Formula  Space group  System  Theory  Computed smallest valence-to-conduction band gap at the same k-point [eV]
Ag2TlBSe4  I-4, No. 82  -  r2SCAN  0.521
TaNb2Se6H3  Cm, No. 8  -  DSH  2.435
Cd4MgS5  I-4m2  -  DD-RSH-CAM  3.033
Sr2SeTe  R-3m, No. 166  in the unit cell of Ca2SeTe  r2SCAN  2.494